Calculated properties

r²SCAN gives the V_Ga⁰ defect in Ga2MnTa (space group P4/mmm) (32 atoms/cell) an average outward displacement of the defect's nearest neighbors of -0.048 Å and a largest host-atom relaxation distance of 0.085 Å. r²SCAN predicts that the V_Si⁰ defect (site 2 of 5) in GeSi2 (space group P-4m2) (48 atoms/cell) has an average outward displacement of the defect's nearest neighbors of -0.104 Å and a largest host-atom relaxation distance of 0.212 Å. r2SCAN+rVV10 gives the V_Ge⁰ defect (site 3 of 3) in ordered Sn0.25Ge0.75Te (space group Pm) (32 atoms/cell) an average outward displacement of the defect's nearest neighbors of 0.009 Å and a largest host-atom relaxation distance of 0.136 Å. r²SCAN predicts that a neutral Ge vacancy in Mg8SiGe3 (space group Pm-3m) (24-atom cell) has an average outward displacement of the defect's nearest neighbors of -0.039 Å and a largest host-atom relaxation distance of 0.039 Å. r²SCAN predicts that the As_P⁰ defect (site 4 of 5) in Al4AsIn2P5 (space group P3m1) (48 atoms/cell) has an average outward displacement of the defect's nearest neighbors of 0.052 Å and a largest host-atom relaxation distance of 0.066 Å. r²SCAN gives the Pt_Ni⁰ defect (site 3 of 4) in CoFe6Ni4Pt (space group Cm) (36 atoms/cell) an average outward displacement of the defect's nearest neighbors of 0.056 Å and a largest host-atom relaxation distance of 0.088 Å. HSE predicts that the V_O⁰ defect (site 2 of 2) in AgAsCaO4 (space group Cmcm) (28 atoms/cell) has an average outward displacement of the defect's nearest neighbors of 0.006 Å and a largest host-atom relaxation distance of 0.628 Å. r²SCAN gives a neutral Sn-on-Cu antisite in PdCuSn (space group I4/mmm) (30-atom cell) an average outward displacement of the defect's nearest neighbors of 0.093 Å and a largest host-atom relaxation distance of 0.155 Å. r²SCAN predicts that a neutral Pt vacancy (next to 10 Pt and 2 Sc) in ScPt7 (space group Fm-3m) (32-atom cell) has an average outward displacement of the defect's nearest neighbors of -0.063 Å and a largest host-atom relaxation distance of 0.120 Å. r²SCAN predicts that the In_Sr⁰ defect in InLaSr (space group P63/mmc) (36 atoms/cell) has an average outward displacement of the defect's nearest neighbors of -0.058 Å and a largest host-atom relaxation distance of 0.242 Å. r2SCAN+D3(BJ) gives the V_Hf⁰ defect (next to 4 S and 2 Se) in Hf3S2Se6Ti (space group C2/m) (36 atoms/cell) an average outward displacement of the defect's nearest neighbors of 0.095 Å and a largest host-atom relaxation distance of 0.163 Å. GGA-PBEsol gives the V_Mn⁰ defect (site 1 of 2) in Mn2SiY (space group R3m) (32 atoms/cell) an average outward displacement of the defect's nearest neighbors of -0.016 Å and a largest host-atom relaxation distance of 0.094 Å. r2SCAN+D3(BJ) gives a neutral Zr vacancy in HfZrS4 (space group C2/c) (36-atom cell) an average outward displacement of the defect's nearest neighbors of -0.164 Å and a largest host-atom relaxation distance of 0.814 Å. r²SCAN predicts that the V_Pb⁰ defect (site 2 of 3) in MgPb3Se2Te2 (space group R3m) (32 atoms/cell) has an average outward displacement of the defect's nearest neighbors of 0.036 Å and a largest host-atom relaxation distance of 0.193 Å. r²SCAN predicts that a neutral Au-on-Si antisite in RbAu3Si (space group R3) (35-atom cell) has an average outward displacement of the defect's nearest neighbors of 0.211 Å and a largest host-atom relaxation distance of 0.379 Å. HSE gives the V_Se⁰ defect in AuCsSSe2 (space group C2/c) (30 atoms/cell) an average outward displacement of the defect's nearest neighbors of -0.919 Å and a largest host-atom relaxation distance of 1.608 Å. r²SCAN gives the V_In⁰ defect (site 3 of 3) in ordered InP0.6Sb0.4 (space group C2) (40 atoms/cell) an average outward displacement of the defect's nearest neighbors of -0.262 Å and a largest host-atom relaxation distance of 0.634 Å. r²SCAN predicts that a neutral Ca vacancy in CaLaPd5As2 (space group P4/mmm) (36-atom cell) has an average outward displacement of the defect's nearest neighbors of -0.103 Å and a largest host-atom relaxation distance of 0.169 Å. r²SCAN gives the Fe_Mn⁰ defect (8-fold site) in FeMn5Ni4 (space group P4/m) (30 atoms/cell) an average outward displacement of the defect's nearest neighbors of -0.043 Å and a largest host-atom relaxation distance of 0.092 Å. r²SCAN gives the V_S⁰ defect (4-fold site) in In5S8 (space group I-4m2) (26 atoms/cell) an average outward displacement of the defect's nearest neighbors of 0.822 Å and a largest host-atom relaxation distance of 2.373 Å. r²SCAN predicts that a neutral Ni-on-Zr antisite in Zr3PtNi2Zn3 (space group P31m) (27-atom cell) has an average outward displacement of the defect's nearest neighbors of -0.080 Å and a largest host-atom relaxation distance of 0.382 Å. r²SCAN gives the V_Fe⁰ defect in Al3FeIr4 (space group P4/mmm) (32 atoms/cell) an average outward displacement of the defect's nearest neighbors of 0.008 Å and a largest host-atom relaxation distance of 0.059 Å. r²SCAN gives the Sr_Pt⁰ defect in BaPtSrZn (space group R3m) (28 atoms/cell) an average outward displacement of the defect's nearest neighbors of 0.266 Å and a largest host-atom relaxation distance of 0.415 Å. r²SCAN predicts that a neutral Al-on-Mg antisite (10-fold site) in BaMg8Al4 (space group I4/mmm) (52-atom cell) has an average outward displacement of the defect's nearest neighbors of -0.045 Å and a largest host-atom relaxation distance of 0.061 Å. r²SCAN gives the V_N⁰ defect (site 3 of 6) in MoN6W5 (space group P3m1) (48 atoms/cell) an average outward displacement of the defect's nearest neighbors of -0.108 Å and a largest host-atom relaxation distance of 0.124 Å. r²SCAN predicts that a neutral Ge vacancy (site 2 of 3) in BaGe6 (space group P21/m) (28-atom cell) has an average outward displacement of the defect's nearest neighbors of -0.219 Å and a largest host-atom relaxation distance of 0.787 Å. GGA-PBEsol gives the V_U⁰ defect in AuSb2U (space group P4/nmm) (32 atoms/cell) an average outward displacement of the defect's nearest neighbors of -0.024 Å and a largest host-atom relaxation distance of 0.079 Å. HSE predicts that a neutral S vacancy in Sr3SSe2 (space group P-3m1) (24-atom cell) has an average outward displacement of the defect's nearest neighbors of 0.013 Å and a largest host-atom relaxation distance of 0.013 Å. r²SCAN predicts that the V_Zn⁰ defect (site 1 of 3) in Al2O6Zn3 (space group R3m) (44 atoms/cell) has an average outward displacement of the defect's nearest neighbors of 0.114 Å and a largest host-atom relaxation distance of 0.121 Å. r²SCAN gives a neutral Au vacancy (2-fold site) in ScAuOSe (space group P21) (32-atom cell) an average outward displacement of the defect's nearest neighbors of 0.012 Å and a largest host-atom relaxation distance of 0.488 Å. r²SCAN gives the Ga_B⁰ defect (site 1 of 2) in As2BGa (space group Fmm2) (32 atoms/cell) an average outward displacement of the defect's nearest neighbors of 0.240 Å and a largest host-atom relaxation distance of 0.279 Å. r²SCAN predicts that the Si_Al⁰ defect in Al2O7Si2 (space group P21/c) (44 atoms/cell) has an average outward displacement of the defect's nearest neighbors of 0.092 Å and a largest host-atom relaxation distance of 0.591 Å.